r²SCAN predicts that a Ga atom (bonded to 5 O; 3.71 Å from the defect) at interstitial H (charge +1; as a hydroxyl; nearest metals Ga at 2.5 Å, Zn at 2.6 Å, Zn at 2.7 Å, In at 2.7 Å and Zn at 3.1 Å) in amorphous InGaZnO4 (remark: not checked against measurements; a learned potential made the glass; without the cell's charged background, about 0.2 eV higher per unit of positive charge; with the core hole its sign may differ) has a Ga 1s XPS binding energy shift (initial-state approximation) referenced to the mean of all Ga sites in the defect-free film of 0.11 eV and a defect-induced initial-state shift in the Ga 1s binding energy of the same atom of 0.04 eV.
LAK + Boltzmann transport with a constant mean free path predicts that Zr3As2 in Pnma, no. 62 (r²SCAN geometry, b < c < a setting) (remark: the same calculation in r2SCAN missed its lab check) has a Hall carrier density at 295 K from the absolute value of the average Hall coefficient of 2.07 ×10²² cm⁻³ and a 295 K Hall mobility per nm of MFP of 0.956 cm²/(V s).